r²SCAN+U+rVV10 gives Rb2WBr5Cl (Fmm2, #42) a mean Bader atomic volume of rubidium of 28.3 Å3, a mean Bader atomic volume of tungsten of 14.0 Å3, a mean Bader atomic volume of bromine of 35.8 Å3 and a mean Bader atomic volume of chlorine of 31.5 Å3.